Calculated properties

[HSE06 + spin-orbit coupling] InP/GaAs heterostructure, (001) orientation, at the in-plane lattice constant of In0.25Ga0.75As: ΔE_c (second layer relative to the first layer) = 0.0284 eV, ΔE_v (first layer relative to the second layer) = -0.414 eV, calculated E_g(first layer) = 1.41 eV, calculated E_g(second layer) = 1.03 eV; vs experiment: the interface of InP with GaAs: conduction band offset = 0.43 eV (in size)
[r2SCAN+rVV10 with HSE06 band edges] Fm-3m Au(110) on R-3m CaGa2As2(11-20) (remark: this method failed a lab check: a barrier's change between two metals on one substrate): Schottky barrier to the conduction band = 0.772 eV, Schottky barrier to the valence band = -0.369 eV
[r²SCAN] La3Ni2B2N3 (I4/mmm): net spin moment = 0.0 μB/atom
[r2SCAN+rVV10 with HSE06 band edges] Pm-3m RuAl(100) on P41212 TeO2(101) (remark: this method failed a lab check: a barrier's change between two metals on one substrate): Schottky barrier to the conduction band = 2.07 eV, Schottky barrier to the valence band = 2.05 eV